First-principles data

compound  symmetry  system  functional  strain-induced change in total energy [meV per atom]  mean biaxial stress (tension positive) [GPa]
tetragonal MnFe5Ni6  P4/mmm, No. 123  -1% (001) biaxial strain  MACE-MPA-0 (machine-learned potential)  1.727  -2.474
B2 CoFe  Pm-3m, No. 221  -3.6% biaxial strain parallel to (001), zero out-of-plane strain  MEAM (force field)  47.04  -19.55
monoclinic GeSi2N4  P2_1/m, No. 11  -3.6% biaxial strain parallel to (001), zero out-of-plane strain  PET-MAD-S 1.6 (machine-learned potential)  50.72  -22.11
monoclinic SnGeSi4N8  Pm, No. 6  +0.5% (001) biaxial strain  MACE-MPA-0 (machine-learned potential)  0.563  1.522